First-principles data

Q: What does r2SCAN meta-GGA give for KBaLaI6 [No. 163]?
A: The calculated VBM–CBM gap is 3.46 eV.

Q: What does r2SCAN meta-GGA give for La2NCl3 [No. 72]?
A: The calculated VBM–CBM gap is 3.77 eV.